First-principles data

Formula, Symmetry, System, Method, Remark, Result
Na2CuF4, "P21/c, No. 14", +2% uniaxial deformation along [010], DFT-PBE, doubtful, hole eff. mass (directional harmonic avg.) 8.420 m0
TlGaTi2S6, "Pmm2, No. 25", -, r2SCAN+rVV10, -, hole eff. mass (directional harmonic avg.) 0.671 m0
Mg2Zn3O5, R-3m, +1% uniaxial strain along [11-20], DFT-PBE, -, "hole eff. mass (directional harmonic avg.) 1.226 m0; strain energy 0.601 meV atom⁻¹; σ (uniaxial, tension positive) 2.081 GPa"
MgLu2O4, "I4/mmm, No. 139", -, TASK, -, hole eff. mass (directional harmonic avg.) 1.468 m0
Mo2SSe2Te, P3m1, -, rSCAN, -, hole eff. mass (directional harmonic avg.) 0.958 m0
GeSi2, "Cm, No. 8", -, DFT-PBEsol, doubtful: the gap is so narrow that the bands may be inverted, hole eff. mass (directional harmonic avg.) 0.241 m0
Ga3Al2N5, "R3m, No. 160", +1.5% (0001) biaxial strain, DFT-PBEsol, -, hole eff. mass (directional harmonic avg.) 0.504 m0; strain energy 6.865 meV atom⁻¹; mean biaxial stress (tension positive) 6.591 GPa
LN, "C2/m, No. 12", -2.25% (010) biaxial strain, DFT (LDA), -, hole eff. mass (directional harmonic avg.) 1.447 m0
Ga5P2As2Sb, "Cm, No. 8", +2% (001) biaxial strain, DFT-PBEsol, -, hole eff. mass (directional harmonic avg.) 0.087 m0; strain energy 6.983 meV atom⁻¹; mean biaxial stress (tension positive) 2.517 GPa
KCaCO3F, "P-6m2, No. 187", +2% (0001) biaxial strain, vdW-DF-cx, doubtful, hole eff. mass (directional harmonic avg.) 1.553 m0
Al2GeO4F2, "Pnma, No. 62", -, r2SCAN+rVV10, -, hole eff. mass (directional harmonic avg.) 2.107 m0
WMo3S6Se2, Pmm2, -, r2SCAN+rVV10, -, hole eff. mass (directional harmonic avg.) 0.765 m0
Cs2In2Br3F3, "R3m, No. 160", "(0001) plane strained biaxially by +3.6%, remaining dimensions unchanged", DFT (LDA), -, hole eff. mass (directional harmonic avg.) 1.294 m0; strain energy 11.33 meV atom⁻¹; mean biaxial stress (tension positive) 1.786 GPa
In3GaSe2S2, "R3m, No. 160", -, PBE+D3(BJ), doubtful, hole eff. mass (directional harmonic avg.) 0.342 m0
C5Si, "P3m1, No. 156", +1.5% (0001) biaxial strain, DFT-PBE, -, hole eff. mass (directional harmonic avg.) 0.521 m0
cubic tripotassium antimonide, -, 3 GPa, DFT (r2SCAN), doubtful, hole eff. mass (directional harmonic avg.) 1.000 m0
GeSc2Se2Te2, "Imm2, No. 44", -, DFT-PBE, doubtful, hole eff. mass (directional harmonic avg.) 0.279 m0
Sr2HfTiO6, "Pmm2, No. 25", -, DFT-PBE, doubtful, hole eff. mass (directional harmonic avg.) 1.304 m0
AuSbSSe, "R3m, No. 160", 3 GPa, DFT-PBEsol, doubtful, hole eff. mass (directional harmonic avg.) 0.546 m0
Mg5Cd2O7, "I4/mmm, No. 139", -3% (001) biaxial strain, DFT-PBE, -, hole eff. mass (directional harmonic avg.) 0.629 m0; strain energy 17.75 meV atom⁻¹; mean biaxial stress (tension positive) -9.020 GPa
B2 table salt, "Pm-3m, No. 221", -, DFT-PBE, -, hole eff. mass (directional harmonic avg.) 1.305 m0
CrCoO3, R3c, -, DFT-PBE, not the ground state, hole eff. mass (directional harmonic avg.) 3.497 m0; maximum local spin moment 2.547 Bohr magnetons
h-boron nitride, -, 4.5 GPa, rev-vdW-DF2, doubtful, hole eff. mass (directional harmonic avg.) 0.866 m0
manganese dibromide, "C2/m, No. 12", +0.8% (001) biaxial strain, MS2, doubtful, hole eff. mass (directional harmonic avg.) 1.442 m0